r2SCAN50+SOC predicts that tetragonal KMg2GaO4 in I-42m has a computed smallest direct gap of 7.781 eV.
PBEsol predicts that Ba2HfO4 in Pbam has a lowest optical phonon at the zone centre (negative if imaginary) of 20.90 cm⁻¹, a mean electronic relative permittivity of 4.447 and a long-wavelength refractive index (mean over directions) of 2.109.